Simulation summary

Calculations on PtAgBi<sub>2</sub> in P-3m1 with r²SCAN yield a lattice parameter along the a axis of 4.453 Å, a cell parameter along the c axis of 5.714 Å, a mass per unit volume of 12.20 g/cm³, a mean NN distance of 2.852 Å and a minimum nearest-neighbour distance of 2.850 Å. Calculations on a substitutional cobalt impurity at the platinum site in ZrPtIn in F-43m (1 in 8) with r²SCAN yield a lattice parameter along the a axis of 6.380 Å, an avg. dopant–NN distance (8 neighbors) of 2.640 Å and a ΔV<sub>atom</sub>/V<sub>atom</sub> of -1.408 %. Calculations on a substitutional titanium impurity at the cobalt site in B2 CoSi (6.25% Ti) with r²SCAN (remark: doubtful) yield a lattice parameter along the a axis of 2.781 Å, an avg. dopant–NN distance (8 neighbors) of 2.460 Å and a ΔV<sub>atom</sub>/V<sub>atom</sub> of 2.025 %. With r²SCAN, we obtain for LiInSe<sub>2</sub> in I4<sub>1</sub>/amd a lattice parameter along the a axis of 5.615 Å and a cell parameter along the c axis of 11.18 Å. With r²SCAN, we obtain for Mg<sub>2</sub>Zn<sub>2</sub>Se<sub>3</sub>Te in Cm a lattice parameter along the a axis of 13.82 Å, a lattice parameter b of 4.195 Å and a cell parameter along the c axis of 7.289 Å. Calculations on MnFe6Al5 in Cmmm with GGA-PBEsol yield a lattice parameter along the a axis of 4.000 Å, a lattice parameter b of 11.99 Å, a cell parameter along the c axis of 5.647 Å, a mass per unit volume of 6.436 g/cm³, a mean NN distance of 2.428 Å and a minimum nearest-neighbour distance of 2.420 Å. Calculations on Cd substituting for Sn (5-fold site) in Ba2Ag4InSn3 in C222 (1 in 9) with r²SCAN yield a lattice parameter along the a axis of 6.847 Å, a lattice parameter b of 6.850 Å, a cell parameter along the c axis of 11.46 Å, an avg. dopant–NN distance (5 neighbors) of 2.880 Å and a ΔV<sub>atom</sub>/V<sub>atom</sub> of 0.195 %. Calculations on H substituting for O (next to 2 Zr) in Pb2ZrTiO6 in Cm (1 in 18) with r²SCAN yield a lattice parameter along the a axis of 5.879 Å, a lattice parameter b of 5.864 Å, a cell parameter along the c axis of 8.062 Å, an avg. dopant–NN distance (2 neighbors) of 2.282 Å and a ΔV<sub>atom</sub>/V<sub>atom</sub> of 0.445 %. Calculations on a substitutional arsenic impurity at the tin site in RuSn<sub>2</sub> in I4/mcm (1 in 16) with r²SCAN yield a lattice parameter along the a axis of 6.340 Å, a cell parameter along the c axis of 5.771 Å, an avg. dopant–NN distance (15 neighbors) of 3.196 Å and a ΔV<sub>atom</sub>/V<sub>atom</sub> of -1.263 %. With GGA-PBEsol, we obtain for Mg<sub>5</sub>Si<sub>3</sub> in I4/mcm a lattice parameter along the a axis of 6.741 Å and a cell parameter along the c axis of 13.47 Å. With r²SCAN, we obtain for TiNb<sub>3</sub>C<sub>2</sub>N<sub>2</sub> in I4/mmm a lattice parameter along the a axis of 4.409 Å and a cell parameter along the c axis of 8.817 Å. Calculations on Ti<sub>3</sub>InN in Cmmm with r²SCAN yield a lattice parameter along the a axis of 8.448 Å, a lattice parameter b of 11.70 Å and a cell parameter along the c axis of 3.088 Å. With r²SCAN, we obtain for Y<sub>2</sub>CSe in P6<sub>3</sub>/mmc a lattice parameter along the a axis of 3.765 Å and a cell parameter along the c axis of 13.24 Å. Calculations on a substitutional bromine impurity at the oxygen site (1-fold site) in shcherbinaite (V<sub>2</sub>O<sub>5</sub>) (1 in 20) with GGA-PBEsol yield a lattice parameter along the a axis of 3.559 Å, a lattice parameter b of 11.25 Å, a cell parameter along the c axis of 5.334 Å, a mean dopant–nearest-neighbour distance of 2.243 Å and a ΔV<sub>atom</sub>/V<sub>atom</sub> of 19.98 %. With r²SCAN, we obtain for Pt<sub>3</sub>Pd<sub>3</sub>Zn in P6<sub>3</sub>/m a lattice parameter along the a axis of 7.251 Å and a cell parameter along the c axis of 4.590 Å. Calculations on Tl substituting for In (site 2 of 2) in Gd3InO6 in R-3 (1 in 4) with GGA-PBEsol yield a lattice parameter along the a axis of 9.646 Å, a cell parameter along the c axis of 11.13 Å, an avg. dopant–NN distance (6 neighbors) of 2.290 Å and a ΔV<sub>atom</sub>/V<sub>atom</sub> of 0.813 %.